DFT results

| crystal | space group | case | theory | remark | result |
|---|---|---|---|---|---|
| Zn3AuSr2 | No. 69 | neutral native Au interstitial, 36-atom host supercell | r2SCAN+SOC | - | N(E) within ~0.4 eV of EF 0.580 states/eV per atom |
| Ga2Au3Pd3Sr2 | No. 12 | - | DFT-r2SCAN | - | reflectance R at λ = 589 nm 63.44 %; extinction coefficient k at 193 nm 1.237 |
| AlGa5P4Sb2 | No. 25 | Sb-site Te, 1 in every 8 substituted | SCAN+rVV10 | doubtful: it includes the strain energy of another functional's geometry | substitution energy 0.5 eV |
| Si6C5Ge | No. 6 | neutral missing C atom (site 3 of 5), 24-atom cell, μi = μi(pure element) | SevenNet-l3i5 (machine-learned potential) | - | formation energy E_f 2.5 eV |
| La3Pt3P2 | - | (001) film, about 8 Å thick (on the ordered crystal's own axes), with Au for the outermost Pt | optB86b-vdW | - | N(E) within ~0.2 eV of EF 0.618 states/eV per atom |
| AuNaTe | No. 194 | - | vdW-DF-cx | - | calculated energy gap between occupied and unoccupied states 0.000 eV |
| Sn2ZnNiPt2La3 (110) | No. 38 | 7.8 Å thin film | DFT-HSE06 | doubtful: it includes the strain energy of another functional's geometry | γ_surf 1.2 J m⁻² |
| ordered YTa0.5Nb0.5Si | No. 115 | - | HSE12 | - | N(E) within ~0.4 eV of EF 0.614 states/eV per atom |
| Pb3STeSe | No. 12 | - | DFT-r2SCAN | doubtful | directionally averaged hole effective mass (harmonic mean) 0.145 m_0 |
| Al3Zr5N | No. 193 | N-site S, 1 in every 4 substituted | DFT-r2SCAN | - | cell length a 8.214 angstrom; lattice parameter c 5.791 angstrom; ⟨dNN⟩ (dopant site, 6-fold coordination) 2.533 angstrom; change in average atomic volume 2.326 % |
| VSn2 | P6222 | (0001) surface, 4.9 Å film | DFT-PBEsol | - | workfunction 4.2 eV |
| In2Te3 (10-11) | No. 167 | 9.2 Å thin film | rMS-RPBEl | - | ionization energy 5.3 eV |